## HfN [Fm-3m], Si on Hf's site, rich limits set by the pure elements or spontaneous vacancies, ignoring other compounds
PBEsol on r2SCAN geometries results
remark: not checked against measurements
heat of solution of bulk silicon at the Hf-rich limit: 4.17 eV
heat of solution of bulk silicon at the N-rich limit: 2.27 eV

## ZrO2 (polar orthorhombic Pca2₁) doped with Sc on 6.25% of the cation sublattice and charge-balanced by vacancies on 1.56% of O sites, 0% biaxially strained (001) film, disorder represented by a single Zr30Sc2O63 SQS, concerted polarization flip, polar and spacer layers exchanging roles
DFT-r2SCAN results
remark: not checked against measurements
activation barrier for ferroelectric switching: 34.8 meV per formula unit
end-point energy difference of the switching path (final minus initial) at fixed dopant arrangement: 12.1 meV per formula unit
c-axis spontaneous polarization, half the polarization change on switching: 47.3 μC/cm2

## freestanding (001)-oriented tetragonal HfO2 (P42/nmc) thin film with a thickness of 3 cation layers, Miller indices referred to a 3.6 × 3.6 × 5.2 Å cell, clean surface, symmetry-constrained
HSE06 on r2SCAN+rVV10 geometries results
remark: not checked against measurements; keeps its phase only while its symmetry is held; the k-mesh can miss a band edge
E_vac − E_VBM averaged over both surfaces: 8.42 eV
electron affinity averaged over both surfaces: 2.97 eV
calculated Eg (counting any surface states): 5.45 eV

## isolated Ir adatom on NH-terminated TiN(111) (1 ML NH on the sites of the next N layer), unreacted on the surface
DFT-PBEsol results
remark: the same calculation in r2SCAN+rVV10 missed its lab check; rests on an intact structure that is metastable against reacting with the surface; an idealized termination
E_bind vs. free atom (> 0 if bound): 4.43 eV

## ligand-exchange equilibrium [La(H2O)9]³⁺ + HO2⁻ ⇄ [La(HO2)(H2O)7]²⁺ + 2 H2O in aqueous medium, ligand, in any protonation state: peroxide
ωB97M-V/SMD//B3LYP-D4 with 12 explicit outer waters results
remark: this method missed its lab check; the method's mean absolute error on like measurements is 1.8 log units
log10 K_assoc at T = 25 °C: 3.8
ΔG° of reaction at 25 °C: -21.9 kJ mol⁻¹

## otherwise H-terminated Si(001)-2×1, band of the bend of GeH bonded to Ge and two Si (4 modes per cell) at the reacting site after the step Cl* + H* → HCl(g) (with one atom from each of two neighbouring top atoms that aren't dimerised (GeH-Cl and GeH-H); each site atom also has an outer H), cell area 2.4 nm²
rev-vdW-DF2 results
remark: the product may have lower forms
intensity-weighted average harmonic wavenumber: 541 cm⁻¹

## a-Ta2O5 (4.7 OH/nm²), tricarbonyl(trimethylenemethane)ruthenium adsorbed on a full inhibitor layer of butanethiol (bound by BuSH + OH* → C4H9S* + H2O; 3.1 per nm²), less one molecule per cell,, 1.27 nm² supercell
ωB97M-V//r2SCAN+rVV10 results
remark: not checked against measurements; one patch of a glass that a learned potential made; the slab has a lower form
molecular adsorption energy (negative if bound): -1.05 eV

## amorphous In-Ga-Zn oxide (In:Ga:Zn = 1:3:2), Ga atom (with a share of the trapped electrons; neighbours O at 1.89, 1.92 and 1.94 Å; nearest metal Zn at 2.38 Å; 3.25 Å from the defect) at interstitial H (charge -1; as a hydroxyl; nearest metals Zn at 2.4 Å, Zn at 2.5 Å, Ga at 2.5 Å, Zn at 2.8 Å and In at 3.1 Å)
LAK on r2SCAN geometries results
remark: such values missed their lab check; a learned potential made the glass; metals trap two of the electrons, and in HSE06 such forms are almost never as stable as charge +1; includes a lasting rearrangement of the glass
⁷¹Ga QCC (C_Q): -32.3 MHz
ηQ: 0.15